Calculated properties

| crystal | space group | functional | bulk modulus [GPa] | observed |
|---|---|---|---|---|
| GdFeO3 | Pnma | r2SCAN meta-GGA | 190 | bulk modulus = 182 GPa (GdFeO3-type perovskite, isothermal, from high-pressure compression) |